r²SCAN+rVV10 gives adsorbed N₂O on fluorinated bixbyite-phase In₂O₃(111) with an F density of 10.1 nm⁻² (adsorbed without dissociation, 0.56/nm²) (remark: one of several forms of this termination) a net Bader charge of the adsorbate of 0.03 e and a ΔE_vac on adsorption of -0.19 eV.

rev-vdW-DF2 gives CH₂NH₂ adsorbed on the Si-terminated Mo₃Si(110) surface a net Bader charge of the adsorbate of -0.54 e, a change in work function due to adsorption of one adsorbate per 1.35 nm² of -0.55 eV and a highest-frequency harmonic mode of the adsorbate of 3419 cm^-1.

r²SCAN+rVV10 predicts that ZrCl₄ on rutile SnO₂(110) with a fluorinated surface of 4.7 terminal and 4.7 bridging F per nm² (adsorbed without dissociation, 0.78/nm²) (remark: partly dissociated, with a bond stretched by over 18%; a bond of the surface opens) has a net Bader charge of the adsorbate of 0.21 e and a ΔE_vac on adsorption of 0.11 eV.

r²SCAN+rVV10 predicts that SiHCl3 adsorbed on bare Mo(110) (coverage 0.89 per nm², intact) (remark: at best metastable, as a reacted form is lower in r2SCAN+rVV10) has a net Bader charge of the adsorbate of -0.14 e and a ΔWF on adsorption of -1.09 eV.

r²SCAN+rVV10 predicts that toluene adsorbed on hydroxylated α-Al2O3(0001), with 15.3 bridging OH per nm² (adsorbed without dissociation, 0.73/nm²) has a net Bader charge of the adsorbate of 0.03 e and a ΔE_vac on adsorption of 0.09 eV.

r²SCAN+rVV10 gives Si₂H₆/NiAl(110), clean surface (adsorbed without dissociation, 1.08/nm²) (remark: partly dissociated, with a bond stretched by over 18%; some Bader basins are ill defined) a net Bader charge of the adsorbate of -0.11 e.

rev-vdW-DF2 predicts that adsorbed Pt(CH₂CHCH) on the Si-terminated (011) facet of PtSi (axes chosen so that b < a < c) has a net Bader charge of the adsorbate of -1.56 e, a change in work function due to adsorption of one adsorbate per 1.58 nm² of -0.37 eV and a highest-frequency harmonic mode of the adsorbate of 3021 cm^-1.

rev-vdW-DF2 gives adsorbed PF₂ on Si-terminated tetragonal MoSi₂(112) a net Bader charge of the adsorbate of -0.36 e, a change in work function due to adsorption of one adsorbate per 1.24 nm² of 0.31 eV and a highest-frequency harmonic mode of the adsorbate of 744 cm^-1.

rev-vdW-DF2 predicts that AlFI adsorbed on the Al-terminated Al₃Ti(110) surface has a net Bader charge of the adsorbate of -0.73 e, a change in work function due to adsorption of one adsorbate per 1.4 nm² of 0.26 eV and a highest-frequency harmonic mode of the adsorbate of 480 cm^-1.

r²SCAN+rVV10 predicts that SiF₂ adsorbed on the α-cristobalite SiO₂ (101) surface with 2.4 OSiMe3 nm⁻² and 2.4 OH nm⁻² (adsorbed without dissociation, 0.61/nm²) (remark: distant slab atoms move, so it may depend on the cell's size; one of several forms of this termination; at best metastable, as a reacted form is lower in r2SCAN+rVV10) has a net Bader charge of the adsorbate of -0.01 e and a ΔE_vac on adsorption of 0.19 eV.

rev-vdW-DF2 predicts that Sc(CH3C(O)CHC(CH2)O)(acac) adsorbed on Al/Sc-terminated Al3Sc(111) (acac: acetylacetonate) has a net Bader charge of the adsorbate of -1.66 e, a change in work function due to adsorption of one adsorbate per 2.03 nm² of -0.44 eV and a highest-frequency harmonic mode of the adsorbate of 3115 cm^-1.

r²SCAN+rVV10 predicts that atomic O adsorbed on bare β-Mo₂N(001) (adsorbate density 0.69 nm^-2) (remark: the surface is metastable, as it has a lower form) has a net Bader charge of the adsorbate of -1.11 e, a ΔWF on adsorption of 0.07 eV and an adsorbate spin magnetic moment from Hirshfeld partitioning (absolute value) of 0.00 μ_B.

r²SCAN+rVV10 predicts that TaCl₅/H(1 ML, fcc)/Ru(0001) (adsorbed without dissociation, 0.99/nm²) has a net Bader charge of the adsorbate of -0.06 e and a ΔWF on adsorption of -0.21 eV.

rev-vdW-DF2 gives H2 adsorbed on Rh(111) precovered with 7.0 Cl per nm² (1.01 nm² cell) a net Bader charge of the adsorbate of 0.00 e, an adsorption-induced work function shift Δφ of 0.09 eV and a highest-frequency harmonic mode of the adsorbate of 4285 cm^-1.

r²SCAN+rVV10 predicts that adsorbed SiH₃(NiPr₂) on β-Si₃N₄(0001) with surface densities of 6.0 nm⁻² OH and 6.0 nm⁻² NH (adsorbed without dissociation, 0.67/nm²) (remark: the surface is metastable, as it has a lower form) has a net Bader charge of the adsorbate of 0.09 e and a ΔE_vac on adsorption of -0.88 eV.

r²SCAN+rVV10 gives SiH3(NMe2) adsorbed on bare AlN(10-10) (coverage 1.08 per nm², intact) (remark: at best metastable, as a reacted form is lower in r2SCAN+rVV10) a net Bader charge of the adsorbate of -0.10 e and a ΔE_vac on adsorption of -0.32 eV.

rev-vdW-DF2 predicts that N(CH₃)₂ on a ScSi(010) surface terminated by both Sc and Si atoms (indexed with c < a < b) has a net Bader charge of the adsorbate of -0.77 e, a change in work function due to adsorption of one adsorbate per 1.16 nm² of 0.08 eV and a highest-frequency harmonic mode of the adsorbate of 2960 cm^-1.

r²SCAN+rVV10 gives SiH₄ adsorption on clean P6_3mc ZnO(101̄0) (adsorbed without dissociation, 0.75/nm²) (remark: at best metastable, as a reacted form is lower in r2SCAN+rVV10) a net Bader charge of the adsorbate of 0.05 e and a ΔE_vac on adsorption of -0.23 eV.

r²SCAN+rVV10 predicts that octafluorocyclobutane adsorbed on bare β-Ga2O3(010) (adsorbed without dissociation, 0.73/nm²) (remark: the surface is metastable, as it has a lower form) has a net Bader charge of the adsorbate of -0.01 e and a ΔE_vac on adsorption of -0.40 eV.

rev-vdW-DF2 predicts that N₂H₄ adsorbed on the (111) face of iridium after preadsorption of 1.2 C5H4CH3 groups per nm² (supercell area of 1.61 nm²) has a net Bader charge of the adsorbate of 0.21 e, an adsorption-induced work function shift Δφ of -0.22 eV and a highest-frequency harmonic mode of the adsorbate of 3377 cm^-1.

r²SCAN+rVV10 predicts that CH3COOH adsorbed on clean MgO(100) (adsorbed without dissociation, 0.71/nm²) (remark: at best metastable, as a reacted form is lower in r2SCAN+rVV10) has a net Bader charge of the adsorbate of -0.04 e and a ΔE_vac on adsorption of -0.54 eV.

r²SCAN+rVV10 predicts that trifluoroacetylacetone (enol) adsorbed on hydroxylated monoclinic ZrO2(-111), with 4.5 bridging OH per nm² (adsorbed without dissociation, 0.75/nm²) (remark: at best metastable, as a reacted form is lower in r2SCAN+rVV10; a bond of the surface opens) has a net Bader charge of the adsorbate of -0.25 e and a ΔE_vac on adsorption of 0.17 eV.

r²SCAN+rVV10 gives ZrCl₄ on the unpassivated (111) face of bixbyite-phase Y₂O₃ (adsorbed without dissociation, 0.52/nm²) a net Bader charge of the adsorbate of -0.40 e and a ΔE_vac on adsorption of 0.49 eV.

r²SCAN+rVV10 gives SiMe3Cl adsorbed on amorphous HfO2 with 6.7 OH per nm² (adsorbed without dissociation, 0.84/nm²) (remark: one small patch, and a learned potential made the glass) a net Bader charge of the adsorbate of 0.02 e and a ΔE_vac on adsorption of -0.37 eV.